First-principles data

We ran HSE06 hybrid DFT on a Si substitutional on La complexed with the O vacancy (SiLa–VO) in A-lanthanum oxide (charge 0, spin 1/2, on the O site with 4 La at a mean 2.39 Å, about Cs symmetry, nucleus: O with 4 La at 2.36 to 2.41 Å, 4.66 Å from the atom with the most spin) (remark: this charge is never the stable one) and found that its principal ¹⁷O hyperfine value (smallest in size) is -0.16 MHz, its principal ¹⁷O hyperfine value (middle in size) is -0.17 MHz, its principal ¹⁷O hyperfine value (largest in size) is -5.17 MHz and its core-polarization part of the isotropic ¹⁷O hyperfine coupling is 1.20 MHz. When an Ag substitutional on Al (AgAl) in sapphire (alumina) (charge 0, spin 1, about C3 symmetry, nucleus: O with 3 Al at 1.84 to 1.99 Å and 1 Ag at 2.13 Å, 2.13 Å from the atom with the most spin, mean of 3 alike) is calculated with HSE06 hybrid DFT, the principal ¹⁷O hyperfine value (smallest in size) is -12.9 MHz, the principal ¹⁷O hyperfine value (middle in size) is -12.9 MHz, the principal ¹⁷O hyperfine value (largest in size) is -62.0 MHz and the core-polarization part of the isotropic ¹⁷O hyperfine coupling is 13.2 MHz. When Ta on Hf's site in HfO2 (Pca21) (charge -1, spin 1, about C1 symmetry, nucleus: O with 3 Hf at 2.03 to 2.14 Å, 3.54 Å from the atom with the most spin) is calculated with HSE06 hybrid DFT (remark: the electron may be partly the host's own), the principal ¹⁷O hyperfine value (smallest in size) is -3.99 MHz, the principal ¹⁷O hyperfine value (middle in size) is -4.11 MHz, the principal ¹⁷O hyperfine value (largest in size) is -6.93 MHz and the core-polarization part of the isotropic ¹⁷O hyperfine coupling is 0.59 MHz. We ran HSE06 hybrid DFT on a Mn substitutional on Zr (MnZr) in m-zirconia (charge +2, spin 1/2, about C1 symmetry, nucleus: O with 3 Zr at 2.06 to 2.14 Å, 5.3 Å from the atom with the most spin) (remark: the ground state is unsure; may be spin-contaminated) and found that its principal ¹⁷O hyperfine value (smallest in size) is -1.34 MHz, its principal ¹⁷O hyperfine value (middle in size) is -1.69 MHz, its principal ¹⁷O hyperfine value (largest in size) is 33.9 MHz and its core-polarization part of the isotropic ¹⁷O hyperfine coupling is -10.1 MHz. When a Be substitutional on Ga complexed with a F substitutional on O (BeGa–FO) in beta-gallium oxide (charge +1, spin 1/2, on the Ga site with 4 O at a mean 1.84 Å and the O site with 3 Ga at a mean 1.91 Å, about C1 symmetry, nucleus: O with 1 Be at 1.74 Å and 2 Ga at 1.93 to 2.13 Å, with the most spin) is calculated with HSE06 hybrid DFT, the principal ¹⁷O hyperfine value (smallest in size) is 49.1 MHz, the principal ¹⁷O hyperfine value (middle in size) is 50.9 MHz, the principal ¹⁷O hyperfine value (largest in size) is -301 MHz and the core-polarization part of the isotropic ¹⁷O hyperfine coupling is 100 MHz. We ran HSE06 hybrid DFT on Ru on Ti's site in tetragonal SrTiO3 (I4/mcm) (charge 0, spin 1, about C1 symmetry, nucleus: O with 1 Ti at 1.89 Å, 1 Ru at 2.00 Å and 3 Sr at 2.68 to 2.78 Å, 2.0 Å from the atom with the most spin) (remark: some of the distortion may be the host's own) and found that its principal ¹⁷O hyperfine value (smallest in size) is 2.55 MHz, its principal ¹⁷O hyperfine value (middle in size) is 3.86 MHz, its principal ¹⁷O hyperfine value (largest in size) is -5.41 MHz and its core-polarization part of the isotropic ¹⁷O hyperfine coupling is 1.51 MHz. When a N substitutional on O complexed with a Zn substitutional on In (NO–ZnIn) in bixbyite indium oxide (charge +1, spin 1/2, on the In site with 6 O at a mean 2.19 Å, about C1 symmetry, nucleus: O with 4 In at 2.14 to 2.24 Å, 2.73 Å from the atom with the most spin) is calculated with HSE06 hybrid DFT, the principal ¹⁷O hyperfine value (smallest in size) is -9.86 MHz, the principal ¹⁷O hyperfine value (middle in size) is -10.4 MHz, the principal ¹⁷O hyperfine value (largest in size) is -28.2 MHz and the core-polarization part of the isotropic ¹⁷O hyperfine coupling is 4.55 MHz. We ran HSE06 hybrid DFT on a B substitutional on Ga complexed with an O substitutional on As (BGa–OAs) in cubic gallium arsenide (charge 0, spin 1/2, about C3v symmetry, nucleus: O with 3 Ga at 1.99 Å, part of the defect, 3.58 Å from the atom with the most spin) (remark: this charge is never the stable one) and found that its principal ¹⁷O hyperfine value (smallest in size) is -34.8 MHz, its principal ¹⁷O hyperfine value (middle in size) is -34.8 MHz, its principal ¹⁷O hyperfine value (largest in size) is -38.5 MHz and its core-polarization part of the isotropic ¹⁷O hyperfine coupling is 0.01 MHz. When a Bi substitutional on Hf (BiHf) in hafnon (hafnium silicate) (charge 0, spin 1/2, about D2d symmetry, nucleus: O with 1 Si at 1.63 Å, 1 Hf at 2.12 Å and 1 Bi at 2.35 Å, 2.35 Å from the atom with the most spin, mean of 4 alike) is calculated with HSE06 hybrid DFT, the principal ¹⁷O hyperfine value (smallest in size) is -3.27 MHz, the principal ¹⁷O hyperfine value (middle in size) is -3.30 MHz, the principal ¹⁷O hyperfine value (largest in size) is -35.2 MHz and the core-polarization part of the isotropic ¹⁷O hyperfine coupling is 8.59 MHz. We ran HSE06 hybrid DFT on a Ga substitutional on Hf complexed with a N substitutional on O (GaHf–NO) in ordered Hf₀.₅Zr₀.₅O₂ (Pc) (polar orthorhombic phase, Hf and Zr in alternate (001) planes, charge +3, spin 1/2, on the O site with 1 Hf and 2 Zr at a mean 2.11 Å, about C1 symmetry, nucleus: O with 2 Zr at 2.05 to 2.17 Å and 1 Hf at 2.12 Å, 3.92 Å from the atom with the most spin) and found that its principal ¹⁷O hyperfine value (smallest in size) is -0.75 MHz, its principal ¹⁷O hyperfine value (middle in size) is -0.77 MHz, its principal ¹⁷O hyperfine value (largest in size) is -3.70 MHz and its core-polarization part of the isotropic ¹⁷O hyperfine coupling is 0.62 MHz. When a Hf substitutional on Ge complexed with a H interstitial defect (Hf_{Ge}–Hᵢ) in alpha-quartz germanium dioxide (P3₁21) (charge 0, spin 1/2, about C1 symmetry, nucleus: O with 2 Ge at 1.73 to 1.76 Å, 1.76 Å from the atom with the most spin) is calculated with HSE06 hybrid DFT (remark: this charge is never the stable one), the principal ¹⁷O hyperfine value (smallest in size) is -21.9 MHz, the principal ¹⁷O hyperfine value (middle in size) is -22.6 MHz, the principal ¹⁷O hyperfine value (largest in size) is -49.6 MHz and the core-polarization part of the isotropic ¹⁷O hyperfine coupling is 6.86 MHz. When a Zn substitutional on Y (ZnY) in bixbyite yttrium oxide (charge +2, spin 3/2, on the Y site with 6 O at a mean 2.28 Å, about C3 symmetry, nucleus: O with 4 Y at 2.26 to 2.31 Å, 2.82 Å from the atom with the most spin, mean of 3 alike) is calculated with HSE06 hybrid DFT (remark: a lower, rearranged state exists; the ground state is unsure), the principal ¹⁷O hyperfine value (smallest in size) is 0.53 MHz, the principal ¹⁷O hyperfine value (middle in size) is 0.63 MHz, the principal ¹⁷O hyperfine value (largest in size) is -4.45 MHz and the core-polarization part of the isotropic ¹⁷O hyperfine coupling is 1.38 MHz. We ran HSE06 hybrid DFT on the Si vacancy (VSi) in zircon (ZrSiO₄) (charge 0, spin 1, about C1 symmetry, nucleus: O with 1 Si at 1.64 Å and 2 Zr at 2.17 to 2.24 Å, 2.65 Å from the atom with the most spin) (remark: a lower, rearranged state exists; the state is in doubt) and found that its principal ¹⁷O hyperfine value (smallest in size) is -0.66 MHz, its principal ¹⁷O hyperfine value (middle in size) is -0.69 MHz, its principal ¹⁷O hyperfine value (largest in size) is -6.51 MHz and its core-polarization part of the isotropic ¹⁷O hyperfine coupling is 1.34 MHz. When a Cr substitutional on Ti (CrTi) in anatase (titanium dioxide) (charge -1, spin 3/2, about D2d symmetry, nucleus: O with 2 Ti at 1.87 to 1.95 Å and 1 Cr at 1.97 Å, 1.97 Å from the atom with the most spin, mean of 4 alike) is calculated with HSE06 hybrid DFT, the principal ¹⁷O hyperfine value (smallest in size) is 0.58 MHz, the principal ¹⁷O hyperfine value (middle in size) is 1.51 MHz, the principal ¹⁷O hyperfine value (largest in size) is 3.81 MHz and the core-polarization part of the isotropic ¹⁷O hyperfine coupling is 0.03 MHz. When a S substitutional on O complexed with the O vacancy (SO–VO) in low quartz (silica) (charge -1, spin 1/2, about C1 symmetry, nucleus: O with 2 Si at 1.58 to 1.68 Å, 3.8 Å from the atom with the most spin) is calculated with HSE06 hybrid DFT (remark: a lower, rearranged state exists), the principal ¹⁷O hyperfine value (smallest in size) is -91.8 MHz, the principal ¹⁷O hyperfine value (middle in size) is -93.3 MHz, the principal ¹⁷O hyperfine value (largest in size) is -115 MHz and the core-polarization part of the isotropic ¹⁷O hyperfine coupling is 4.14 MHz. We ran HSE06 hybrid DFT on Ni on Zn's site in wurtzite ZnO (P63mc) (charge 0, spin 1, about Cs symmetry, nucleus: O with 3 Zn at 1.96 to 1.97 Å and 1 Ni at 1.99 Å, 1.99 Å from the atom with the most spin) (remark: rough, as it's sensitive to the k-mesh) and found that its principal ¹⁷O hyperfine value (smallest in size) is 1.16 MHz, its principal ¹⁷O hyperfine value (middle in size) is -1.79 MHz, its principal ¹⁷O hyperfine value (largest in size) is -2.67 MHz and its core-polarization part of the isotropic ¹⁷O hyperfine coupling is 2.15 MHz.